r2SCAN predicts that LaInGe (P3m1) has a mean interband ε2 from 800 to 2500 nm of 26.
HSE06 predicts that InSbTe3 (P21/m) has a calculated band gap of 0.0 eV.
HSE06 predicts that KNiBr3 (Pnma) has a sizes of the largest moments within atomic spheres (Ni) of 1.65 μB and a sizes of the largest moments within atomic spheres (Br) of 0.13 μB.
r2SCAN predicts that Fe2Pd6Ga (C2/m) has an energy of formation of -0.3 eV/atom.
r2SCAN gives RbKLiAlF₆ (R3̄m) a hole mass (in the ab plane) of 7.3 m_e.
r2SCAN predicts that AlB2-type CaGa₂ has a plasma frequency of 4.48 eV, a rms Fermi velocity of 6.14 ×10⁵ m/s, a resistivity times mean free path of 16.4 ×10⁻¹⁶ Ω m², a lowest plasma frequency of 4.34 eV, a highest plasma frequency of 4.56 eV and a resistivity times mean free path along best axis of 15.9 ×10⁻¹⁶ Ω m².
r²SCAN+rVV10 predicts that FrKPo4 (P4/mmm) has a colour CIELAB (L*) of 87, a colour CIELAB (a*) of 0.00, a colour CIELAB (b*) of 0.00 and a colour CIELAB (C*) of 0.00.
r²SCAN+U predicts that barium nickel tantalate (P3̄m1) has an electrons per atom (filled shells, O 2p) of 5.1 and a band centre from the valence band top (filled shells, O 2p) of -1.96 eV.